## L12 TaRh3
DFT-LDA results
remark: without LO-TO splitting
highest zone-center phonon frequency: 231 cm-1

## SrMgPtGe2 [I-4m2], +2.25% biaxial strain in the (001) plane
DFT (PBEsol) results
remark: without LO-TO splitting
highest zone-center phonon frequency: 280 cm-1

## TiZrVSe6 [R3, #146]
optB88-vdW results
net magnetic moment: 0.13 μB/atom

## KSrSCl [R3m]
r2SCAN meta-GGA results
remark: without LO-TO splitting
highest zone-center phonon frequency: 224 cm-1